Q: What does RPBE give for oxygen in an interstitial position (Oᵢ) in NiSi (Pnma) (having pushed one Ni off its site) (remark: not checked against measurements)?
A: The relative formation energy of O (most stable site = 0) under extreme Ni-rich conditions, at which a native defect forms at no energy cost is 0.39 eV, the relative formation energy of O (most stable site = 0) under extreme Si-rich conditions, at which a native defect forms at no energy cost is 1.83 eV and the formation energy above that of the most favorable O site, for chemical potentials at the middle of their allowed range is 0.90 eV.

Task: estimate the RPBE result for the vacancy-oxygen pair (V_Ni–Oᵢ) in Ni₅Al₃ (Cmmm) (vacancy on the 2a Ni site, with the a axis shorter than b) (remark: not checked against measurements; a lower pair with a displaced host atom isn't counted).
Answer: relative formation energy of O (most stable site = 0) under extreme Ni-rich conditions, at which a native defect forms at no energy cost 0.74 eV, relative formation energy of O (most stable site = 0) under extreme Al-rich conditions, at which a native defect forms at no energy cost 0.74 eV and formation energy above that of the most favorable O site, for chemical potentials at the middle of their allowed range 0.74 eV

Q: What does r²SCAN give for the vacancy-oxygen pair (V_Ti–Oᵢ) in TiSi (Pnma) (remark: not checked against measurements)?
A: The relative formation energy of O (most stable site = 0) under extreme Ti-rich conditions, at which a native defect forms at no energy cost is 5.56 eV, the relative formation energy of O (most stable site = 0) under extreme Si-rich conditions, at which a native defect forms at no energy cost is 0.00 eV and the formation energy above that of the most favorable O site, for chemical potentials at the middle of their allowed range is 2.05 eV.